crystal, case, theory, remark, "I-Si distance of the bond formed in the reaction, in the product geometry [Å]"
"NH2/NH-terminated amorphous Si3N4 (4.3 NH2/nm², 4.3 NH/nm²)", "reaction HfI4 → HfI3* + I*, supercell area of 1.16 nm²", r2SCAN+rVV10, its edge-sharing tetrahedra may be unusually reactive; one patch of a glass that a learned potential made; the slab has a lower form, 2.46